DFT results

Task: estimate the DFT (LDA) result for Mg2 O3 Zn1 (P-3m1) (+1% uniaxial strain along [0001]).
Answer: E_strained − E_unstrained 0.894 meV atom⁻¹ and axial stress under uniaxial loading (tensile positive) 3.104 GPa

Q: What does optB88-vdW give for ordered Hf0.5Ti0.5S2 (P-3m1) (-1% biaxial strain in the (0001) plane)?
A: The E_strained − E_unstrained is 2.301 meV atom⁻¹ and the average in-plane stress (tensile positive) is -1.794 GPa.